DFT results

Task: estimate the DFT (PBE) result for LiLaTe (lithium lanthanum telluride) (P6$_{3}$/mmc).
Answer: formation energy per atom -1.0 eV per atom

Q: What does DFT (PBE) give for perovskite PdSrH$_{3}$?
A: The formation energy per atom is -0.5 eV per atom.